First-principles data

The reaction HBr(g) → HBr(surface, split or whole) on rearranged bare monoclinic ZrO2(001) after adsorption of 8.4 HBr/nm² (in-plane supercell area: 1.07 nm2) was studied in HSE06//r²SCAN+rVV10 (remark: not checked against measurements; a rebuilt layer, which a real surface needn't reach), where its average ΔE of reaction over the coverage range from zero to the present coverage equals -1.10 eV and its mean energy of reaction for raising the coverage from 5.6 per nm² to this value equals -0.72 eV. The reaction NH2(surface) + 1/2 F2(g) → F(surface) + 1/2 N2(g) + H2(g) on rearranged form of α-cristobalite SiO2(101) with NH2, after replacing 1.2 NH2 per nm² by F (1.63 nm² cell) was studied in HSE06//r²SCAN+rVV10 (remark: not checked against measurements; the surface is metastable, as it has a lower form), where its average ΔE of reaction over the coverage range from zero to the present coverage equals -2.67 eV. Within HSE06//r²SCAN+rVV10, the reaction HCl(g) → HCl(surface, split or whole) on otherwise bare anatase TiO2(001) slab carrying 5.5 adsorbed HCl per nm² (in-plane supercell area: 1.28 nm2) (remark: not checked against measurements; a rebuilt layer, which a real surface needn't reach; the starting surface has a lower form) is found to have an average ΔE of reaction over the coverage range from zero to the present coverage of -1.28 eV and a mean energy of reaction for raising the coverage from 3.1 per nm² to this value of -0.59 eV. Within rev-vdW-DF2//r²SCAN+rVV10, the reaction N(g) → N(surface) on clean Mo(211) surface after uptake of 1.0 N atoms/nm² (in-plane supercell area: 0.97 nm2) (remark: r2SCAN+rVV10 missed its lab check; r2SCAN+rVV10's magnetism here may be an artefact) is found to have an average ΔE of reaction over the coverage range from zero to the present coverage of -6.61 eV. Within RPBE//r²SCAN+rVV10, the reaction F(g) → F(surface) on reconstructed clean C54-TiSi2(001) after adsorption of 15.3 F per nm² (in-plane supercell area: 1.57 nm2) (remark: not checked against measurements; a rebuilt layer, which a real surface needn't reach) is found to have an average ΔE of reaction over the coverage range from zero to the present coverage of -4.76 eV. The reaction F(g) → F(surface) on originally adsorbate-free Si(111) in the (2×2) adatom/rest-atom reconstruction, with 10.4 F nm⁻² added by adsorption (in-plane supercell area: 1.53 nm2) was studied in rev-vdW-DF2//r²SCAN+rVV10 (remark: r2SCAN+rVV10 missed its lab check on metals; a rebuilt layer, which a real surface needn't reach), where its average ΔE of reaction over the coverage range from zero to the present coverage equals -5.62 eV. The reaction 1/2 H2(g) → H(surface) on initially bare Rh(100), after adsorbing 3.5 H per nm² (1.15 nm² cell) was studied in r²SCAN+rVV10 (remark: this method missed its lab check; its electronic state is in doubt), where its average ΔE of reaction over the coverage range from zero to the present coverage equals -0.64 eV and its mean energy of reaction for raising the coverage from 0.9 per nm² to this value equals -0.64 eV. Within rev-vdW-DF2//r²SCAN+rVV10, the reaction O(g) → O(surface) on initially bare 4H-SiC(11-20), after adsorbing 22.4 O per nm² (1.07 nm² cell) (remark: r2SCAN+rVV10 missed its lab check on metals; a lower structure may exist; a rebuilt layer, which a real surface needn't reach) is found to have an average ΔE of reaction over the coverage range from zero to the present coverage of -6.59 eV. The reaction 1/2 I2(g) → I(surface) on clean Ru(10-10) surface after uptake of 13.1 I atoms/nm² (in-plane supercell area: 0.92 nm2) was studied in rev-vdW-DF2//r²SCAN+rVV10 (remark: r2SCAN+rVV10 missed its lab check; a rebuilt layer, which a real surface needn't reach; its electronic state is in doubt; r2SCAN+rVV10's magnetism here may be an artefact), where its average ΔE of reaction over the coverage range from zero to the present coverage equals -1.21 eV and its mean energy of reaction for raising the coverage from 8.7 per nm² to this value equals 0.24 eV. The reaction Cl(g) → Cl(surface) on Ge(111), with one Cl on each top Ge atom, after adsorbing 3.2 Cl per nm² (1.25 nm² cell) was studied in RPBE//r²SCAN+rVV10 (remark: r2SCAN+rVV10 missed its lab check on metals; a rebuilt layer, which a real surface needn't reach), where its average ΔE of reaction over the coverage range from zero to the present coverage equals -1.86 eV. Within r²SCAN+rVV10, the reaction H2O(g) → O(surface) + H2(g) on clean Ag(111) surface after uptake of 10.4 O atoms/nm² (in-plane supercell area: 0.86 nm2) (remark: this method missed its lab check; a rebuilt layer, which a real surface needn't reach) is found to have an average ΔE of reaction over the coverage range from zero to the present coverage of 1.93 eV. Within rev-vdW-DF2//r²SCAN+rVV10, the reaction H2O(g) → O(surface) + H2(g) on clean Ta(110) surface after uptake of 4.3 O atoms/nm² (in-plane supercell area: 0.92 nm2) (remark: r2SCAN+rVV10 missed its lab check) is found to have an average ΔE of reaction over the coverage range from zero to the present coverage of -2.67 eV.